Simulation summary

amorphous InGaZnO4 generated with a cooling rate of 3 K/ps, Zn atom (bonded to 4 O; 2.46 Å from the defect) at interstitial H (charge -1; as a hydroxyl; nearest metals Zn at 2.3 Å, Zn at 2.5 Å, In at 2.6 Å, In at 2.6 Å and Ga at 3.0 Å) by DFT (r2SCAN) (remark: such values missed their lab check; a learned potential made the glass; it may ionize in a larger cell; metals trap two of the electrons, and in HSE06 such forms are almost never as stable as charge +1) → zinc-67 quadrupolar coupling C_Q -23.0 MHz, electric field gradient asymmetry parameter 0.75